Crystal, Space group, System, Method, Result
MnPd4Au, P-1, -, DFT (r2SCAN), electronic density of states near the Fermi level (within about 0.4 eV) 0.749 states/eV per atom; highest spin magnetic moment among all atomic sites 4.317 μ_B
tetragonal Hf2MnPt9, "P4/mmm, No. 123", -, HISS, average volume per atom 15.6 Å³ per atom
trigonal Hf3S5Te, "P3m1, No. 156", +3.6% biaxial strain in the (0001) plane, rev-vdW-DF2, average volume per atom 24.4 Å³ per atom
rhombohedral Sb2Te3, "R-3m, No. 166", +0.75% biaxial strain in the (10-10) plane, rev-vdW-DF2, average volume per atom 32.1 Å³ per atom